{"compound": "a-Al2O3 with an OH site density of 7.2 sites/nm²", "system": "reaction Mo(CO)6 → Mo(CO)5* + CO at a full inhibitor layer of pivalic acid (bound by tBuCOOH + OH* → C5H9O2* + H2O; 3.6 per nm²), 1.11 nm² cell, gas at 10 Pa", "method": "transition-state theory on HSE06-D3(BJ)//r²SCAN+rVV10", "remark": "not checked against measurements; from a constrained structure, not a true saddle; one patch of a glass that a learned potential made; the final products' energy is unknown; the slab has a lower form; with estimated vibrations", "lg(r_net / s⁻¹) per site, competing pathways excluded, T = 150 °C": -70.8, "lg(r_net / s⁻¹) per site, competing pathways excluded, T = 250 °C": -57.3, "lg(r_net / s⁻¹) per site, competing pathways excluded, T = 350 °C": -48.2}
{"compound": "amorphous HfO2 (6.7 OH nm⁻²) with co-adsorbed MoOCl3 and Cl from MoOCl4 dissociation", "system": "reaction MoOCl3* + H2 → MoHCl3(OH)* (with further changes of bonds), 1.19 nm² cell, gas at 10 Pa", "method": "transition-state theory on HSE06-D3(BJ)//r²SCAN+rVV10", "remark": "not checked against measurements; one patch of a glass that a learned potential made; other bonds change too; the precursor's own reaction is doubtful; the product can fall back, so it assumes a further step that takes 1 s; the reference surface relaxed to a lower form; with estimated vibrations", "lg(r_net / s⁻¹) per site, competing pathways excluded, T = 150 °C": -19.8, "lg(r_net / s⁻¹) per site, competing pathways excluded, T = 250 °C": -15.6, "lg(r_net / s⁻¹) per site, competing pathways excluded, T = 350 °C": -12.7, "lg(r_net / s⁻¹) per site, competing pathways excluded, T = 450 °C": -11.1}
{"compound": "bare TiN(100) surface", "system": "reaction [CH3O]* + Ru(tmm)(CO)3 → [CH3O]Ru(tmm)(CO)2* + CO (Ru(tmm)(CO)3 = tricarbonyl(trimethylenemethane)ruthenium) at a full inhibitor layer of trimethoxy(propyl)silane (bound by Si(nPr)(OMe)3 → SiC5H13O2* + CH3O*; 1.7 per nm²), less one molecule per cell,, 1.78 nm² cell, gas at 10 Pa", "method": "transition-state theory on optB88-vdW//r²SCAN+rVV10", "remark": "not checked against measurements; a spectator ligand has slipped on or left its metal; from a constrained structure, not a true saddle; with estimated vibrations", "lg(r_net / s⁻¹) per site, competing pathways excluded, T = 150 °C": -9.0, "lg(r_net / s⁻¹) per site, competing pathways excluded, T = 250 °C": -5.3, "lg(r_net / s⁻¹) per site, competing pathways excluded, T = 350 °C": -4.7}
{"compound": "bare Ru(0001)", "system": "reaction Ru(cymene)(chd) → C16H21Ru* + H* (by C-H scission; Ru(cymene)(chd) = (1,3-cyclohexadiene)(p-cymene)ruthenium) at a full inhibitor layer of bis(dimethylamino)dimethylsilane (bound by SiMe2(NMe2)2 → SiC6H17N2* + ½ H2; 1.9 per nm²), 1.57 nm² cell, gas at 10 Pa", "method": "transition-state theory on optB88-vdW//r²SCAN+rVV10", "remark": "not checked against measurements; an unconfirmed saddle; assumes that the H is carried off; the inhibitors move aside, over an unknown barrier; with estimated vibrations", "lg(r_net / s⁻¹) per site, competing pathways excluded, T = 150 °C": -15.8, "lg(r_net / s⁻¹) per site, competing pathways excluded, T = 250 °C": -13.3, "lg(r_net / s⁻¹) per site, competing pathways excluded, T = 350 °C": -11.6}
{"compound": "Cu native-oxide surrogate, Cu2O(100) with 5.6 bridging OH per square nanometer", "system": "reaction HfCl4 → HfCl3* + Cl* at a full inhibitor layer of butanethiol (bound by BuSH + OH* → C4H9S* + H2O; 5.6 per nm²), 1.43 nm² cell, gas at 10 Pa", "method": "transition-state theory on r²SCAN+rVV10", "remark": "not checked against measurements; from a constrained structure, not a true saddle; the final products' energy is unknown; with estimated vibrations", "lg(r_net / s⁻¹) per site, competing pathways excluded, T = 150 °C": -39.3, "lg(r_net / s⁻¹) per site, competing pathways excluded, T = 250 °C": -31.8, "lg(r_net / s⁻¹) per site, competing pathways excluded, T = 350 °C": -26.7}
{"compound": "clean copper (111) surface", "system": "reaction Hf(NMe2)4 → Hf(NMe2)3* + NMe2* (Hf(NMe2)4 = tetrakis(dimethylamido)hafnium) at a full inhibitor layer of methanesulfonic acid (bound by MeSO3H → CH3SO3* + ½ H2; 5.4 per nm²), 1.48 nm² cell, gas at 10 Pa", "method": "transition-state theory on optB88-vdW//r²SCAN+rVV10", "remark": "not checked against measurements; a by-product's leaving isn't counted; a lower path may exist; other bonds change too; the inhibitors move aside, over an unknown barrier; the product can fall back, so it assumes a further step that takes 1 s; the reference layer relaxed to a lower form; with estimated vibrations", "lg(r_net / s⁻¹) per site, competing pathways excluded, T = 150 °C": -19.7, "lg(r_net / s⁻¹) per site, competing pathways excluded, T = 250 °C": -19.4, "lg(r_net / s⁻¹) per site, competing pathways excluded, T = 350 °C": -19.3}
{"compound": "a-Si3N4 with an areal density of 4.3 per nm² for NH2 and 4.3 per nm² for NH", "system": "reaction Mo(NtBu)2(NMe2)2 → MoC12H30N4* (in which the surface's N-Si bond parts; Mo(NtBu)2(NMe2)2 = bis(tert-butylimido)bis(dimethylamido)molybdenum), 2.33 nm² cell, gas at 10 Pa", "method": "transition-state theory on rev-vdW-DF2//r²SCAN+rVV10", "remark": "this method missed its lab check on sticking probabilities; its edge-sharing tetrahedra may be unusually reactive; one patch of a glass that a learned potential made; other bonds change too; the slab has a lower form; with estimated vibrations", "lg(r_net / s⁻¹) per site, competing pathways excluded, T = 150 °C": -11.2, "lg(r_net / s⁻¹) per site, competing pathways excluded, T = 250 °C": -10.0, "lg(r_net / s⁻¹) per site, competing pathways excluded, T = 350 °C": -9.2, "lg(r_net / s⁻¹) per site, competing pathways excluded, T = 450 °C": -8.7}
{"compound": "a-SiO2 with an OH site density of 4.1 sites/nm²", "system": "reaction [C2F3O2]* + MoO2Cl2 → Cl* + [C2F3O2]MoO2Cl at a full inhibitor layer of CF3COOH (bound by CF3COOH + OH* → C2O2F3* + H2O; 3.4 per nm²), 1.45 nm² cell, gas at 10 Pa", "method": "transition-state theory on HSE06-D3(BJ)//r²SCAN+rVV10", "remark": "not checked against measurements; one patch of a glass that a learned potential made; the slab has a lower form; with estimated vibrations", "lg(r_net / s⁻¹) per site, competing pathways excluded, T = 250 °C": -15.1, "lg(r_net / s⁻¹) per site, competing pathways excluded, T = 400 °C": -12.0, "lg(r_net / s⁻¹) per site, competing pathways excluded, T = 550 °C": -10.0}
{"compound": "bare W(110)", "system": "reaction Hf(OtBu)4 → C16H35HfO4* + H* (by C-H scission; Hf(OtBu)4 = tetrakis(tert-butoxo)hafnium) at a full inhibitor layer of acetic acid (bound by AcOH → C2H3O2* + ½ H2; 7.4 per nm²), 1.48 nm² cell, gas at 10 Pa", "method": "transition-state theory on r²SCAN+rVV10", "remark": "not checked against measurements; from a constrained structure, not a true saddle; the final products' energy is unknown; the inhibitors move aside, over an unknown barrier; with estimated vibrations", "lg(r_net / s⁻¹) per site, competing pathways excluded, T = 150 °C": -59.0, "lg(r_net / s⁻¹) per site, competing pathways excluded, T = 250 °C": -49.2, "lg(r_net / s⁻¹) per site, competing pathways excluded, T = 350 °C": -42.4}
{"compound": "a-Ta2O5 with an OH site density of 4.7 sites/nm²", "system": "reaction O-[C3H9Si]* + Hf(NMe2)4 → O-Hf(NMe2)3* + [C3H9Si]NMe2 (Hf(NMe2)4 = tetrakis(dimethylamido)hafnium) at a full inhibitor layer of (dimethylamino)trimethylsilane (bound by SiMe3(NMe2) + H* → SiC3H9* + C2H7N; 3.9 per nm²), less one molecule per cell,, 1.27 nm² cell, gas at 10 Pa", "method": "transition-state theory on r²SCAN+rVV10", "remark": "not checked against measurements; from a constrained structure, not a true saddle; one patch of a glass that a learned potential made; the slab has a lower form; with estimated vibrations", "lg(r_net / s⁻¹) per site, competing pathways excluded, T = 150 °C": -21.9, "lg(r_net / s⁻¹) per site, competing pathways excluded, T = 250 °C": -18.8, "lg(r_net / s⁻¹) per site, competing pathways excluded, T = 350 °C": -16.6}
{"compound": "AlN(0001), with NH2 on three in four of the top Al atoms and NH3 on the rest, carrying the product of N-H* + RuO4 → N-RuO3(OH)*", "system": "reaction RuO3(OH)* + H2 → (RuO3(OH)·H2)* (with its H-H bond parted), 1.00 nm² cell, gas at 10 Pa", "method": "transition-state theory on rev-vdW-DF2//r²SCAN+rVV10", "remark": "not checked against measurements; a higher saddle may lie on the way; a structure isn't fully relaxed; the polar slab has an unscreened field; the reference surface relaxed to a lower form; the surface rearranged as it relaxed", "lg(r_net / s⁻¹) per site, competing pathways excluded, T = 150 °C": -3.8, "lg(r_net / s⁻¹) per site, competing pathways excluded, T = 250 °C": -2.6, "lg(r_net / s⁻¹) per site, competing pathways excluded, T = 350 °C": -1.8, "lg(r_net / s⁻¹) per site, competing pathways excluded, T = 450 °C": -1.2}
{"compound": "hydroxylated m-ZrO2(-111) with 4.5 × 10¹⁴ bridging OH/cm²", "system": "reaction O-H* + HfCp2Me2 → O-Hf(C5H5)2Me* + CH4 (HfCp2Me2 = bis(cyclopentadienyl)dimethylhafnium), 1.33 nm² cell, gas at 10 Pa", "method": "transition-state theory on optB88-vdW//r²SCAN+rVV10", "remark": "r2SCAN+rVV10 missed its lab check on sticking probabilities; includes a rearrangement of the surface", "lg(r_net / s⁻¹) per site, competing pathways excluded, T = 150 °C": 4.1, "lg(r_net / s⁻¹) per site, competing pathways excluded, T = 250 °C": 3.9, "lg(r_net / s⁻¹) per site, competing pathways excluded, T = 350 °C": 3.2, "lg(r_net / s⁻¹) per site, competing pathways excluded, T = 450 °C": 2.5}